DFT results

| crystal | system | functional | remark | result |
|---|---|---|---|---|
| clean W(110) | reaction MoCp2H2 → C10H11Mo* + H* (by C-H scission; MoCp2H2 = bis(cyclopentadienyl)dihydridomolybdenum) at a full inhibitor layer of acetic acid (bound by AcOH → C2H3O2* + ½ H2; 7.4 per nm²), less one molecule per cell,, in-plane cell area 1.48 nm², pressure of the gas 10 Pa | transition-state theory on optB88-vdW//r²SCAN+rVV10 | not checked against measurements; a higher saddle may lie on the way; a product has no bond to the surface, and might desorb; with estimated vibrations | log10 of the reverse rate constant in s⁻¹ (250 °C) -3.5 |
| methylated amorphous SiO2 with 2.8 × 10¹⁴ Si-CH3/cm² and 1.4 × 10¹⁴ OH/cm² (SiOCH model) | reaction Ru(dmbd)(CO)3 → Ru(dmbd)(CO)2* + CO (Ru(dmbd)(CO)3 = tricarbonyl(2,3-dimethylbutadiene)ruthenium) at a full inhibitor layer of (dimethylamino)trimethylsilane (bound by SiMe3(NMe2) + H* → SiC3H9* + C2H7N; 0.7 per nm²), in-plane cell area 1.45 nm², pressure of the gas 10 Pa | transition-state theory on optB88-vdW//r²SCAN+rVV10 | not checked against measurements; a product has no bond to the surface, and might desorb; from a constrained structure, not a true saddle; one patch of a glass that a learned potential made; the slab may have a lower form; with estimated vibrations | log10 of the reverse rate constant in s⁻¹ (250 °C) 9.4 |
| clean (100) surface of TiN | reaction [C4H9S]* + MoF6 → F* + [C4H9S]MoF5* at a full inhibitor layer of butanethiol (bound by BuSH → C4H9S* + ½ H2; 5.6 per nm²), in-plane cell area 1.78 nm², pressure of the gas 10 Pa | transition-state theory on rev-vdW-DF2//r²SCAN+rVV10 | not checked against measurements; from a constrained structure, not a true saddle; in the adsorbed product the ligand only bridges to the surface; other bonds change too; the reference layer relaxed to a lower form; the top may be a constrained point on the way into the layer; with estimated vibrations | log10 of the reverse rate constant in s⁻¹ (400 °C) 1.0 |
| clean Ru(0001) | reaction RuO4 → RuO3* + O* at a full inhibitor layer of butylphosphonic acid (bound by BuPO3H2 → PC4H10O3* + ½ H2; 5.7 per nm²), less one molecule per cell,, in-plane cell area 1.57 nm², pressure of the gas 10 Pa | transition-state theory on optB88-vdW//r²SCAN+rVV10 | not checked against measurements; from a constrained structure, not a true saddle; other bonds change too; the rate leaves out the wait in a deeper state, so may be far too fast; the reference layer relaxed to a lower form; the top may be a constrained point on the way into the layer; with estimated vibrations | log10 of the reverse rate constant in s⁻¹ (250 °C) -12.7; log10 of the reaction probability per collision (250 °C) 0.0 |
| bare (001) face of TiSi2 in the C54 structure (Strukturbericht notation) | reaction Hf(NMe2)4 → C8H23HfN4* + H* (by C-H scission; Hf(NMe2)4 = tetrakis(dimethylamido)hafnium) at a full inhibitor layer of 3-hexyne (bound by hexyne → C6H9* + H*; 2.6 per nm²), in-plane cell area 1.57 nm², pressure of the gas 10 Pa | transition-state theory on r²SCAN+rVV10 | not checked against measurements; a product has no bond to the surface, and might desorb; the slab has a lower form; with estimated vibrations | log10 of the reverse rate constant in s⁻¹ (250 °C) 7.3 |
| clean Mo(110) | reaction MoOF4 → MoOF3* + F* at a full inhibitor layer of aniline (bound by aniline → C6H6N* + ½ H2; 2.6 per nm²), in-plane cell area 1.54 nm², pressure of the gas 10 Pa | transition-state theory on rev-vdW-DF2//r²SCAN+rVV10 | not checked against measurements; each molecule is taken to wait as the bound ion; the inhibitors move aside, over an unknown barrier; the top may be a constrained point on the way into the layer; with estimated vibrations | log10 of the reverse rate constant in s⁻¹ (400 °C) 5.7 |
| amorphous Si3N4 film surface with NH2 and NH site densities of 4.3 and 4.3 nm⁻², respectively | reaction BuNH2 → C4H11N* (in which the surface's N-Si bond parts; BuNH2 = butylamine), in-plane cell area 1.16 nm², pressure of the gas 10 Pa | transition-state theory on r²SCAN+rVV10 | this method missed its lab check on sticking probabilities; its edge-sharing tetrahedra may be unusually reactive; one patch of a glass that a learned potential made; other bonds change too; the slab has a lower form | log10 of the reverse rate constant in s⁻¹ (250 °C) -1.6 |
| amorphous Al2O3 surface with 7.2 OH groups per nm² after tetrakis(dimethylamido)molybdenum reacts with O-H* to form O-Mo(NMe2)3* and release dimethylamine | reaction Mo(NMe2)3* + H2 → MoH(NMe2)2* + HNMe2, in-plane cell area 1.11 nm², pressure of the gas 10 Pa | transition-state theory on ωB97M-V//r²SCAN+rVV10 | not checked against measurements; a spin crossing wasn't calculated; a structure isn't fully relaxed; one patch of a glass that a learned potential made; the path was followed in a higher electronic state; the precursor's own reaction is doubtful; the slab has a lower form | log10 of the reverse rate constant in s⁻¹ (250 °C) -1.1; log10 of the reaction probability per collision (250 °C) -11.2 |
| amorphous Si2N2O with 1.7 NH2, 3.4 OH and 3.4 NH per nm² | reaction O-H* + Hf(NMe2)4 → O-Hf(NMe2)3* + HNMe2 (with further changes of bonds; Hf(NMe2)4 = tetrakis(dimethylamido)hafnium), 1.18 nm² cell, gas at 10 Pa | transition-state theory on optB88-vdW//r²SCAN+rVV10 | r2SCAN+rVV10 missed its lab check on sticking probabilities; its edge-sharing tetrahedra may be unusually reactive; one patch of a glass that a learned potential made; other bonds change too; the slab has a lower form; with estimated vibrations | log10 of the reverse rate constant in s⁻¹ (250 °C) 5.3 |
| amorphous HfO2 with 6.7 OH per nm² | reaction O-H* + TiCl4 → O-TiCl3* + HCl, 1.19 nm² cell, gas at 10 Pa | transition-state theory on r²SCAN+rVV10 | this method missed its lab check on sticking probabilities; one patch of a glass that a learned potential made | log10 of the reverse rate constant in s⁻¹ (250 °C) 8.2; log10 of the reaction probability per collision (250 °C) 0.0 |
| clean Cu(111) | reaction Hf(NMe2)4 → C8H23HfN4* + H* (by C-H scission; Hf(NMe2)4 = tetrakis(dimethylamido)hafnium) at a full inhibitor layer of hexafluoroacetylacetone (enol) (bound by Hhfac → C5HO2F6* + ½ H2; 2.7 per nm²), less one molecule per cell,, in-plane cell area 1.48 nm², pressure of the gas 10 Pa | transition-state theory on r²SCAN+rVV10 | not checked against measurements; a product has no bond to the surface, and might desorb; an unconfirmed saddle; the inhibitors move aside, over an unknown barrier; with estimated vibrations | log10 of the reverse rate constant in s⁻¹ (250 °C) 10.7 |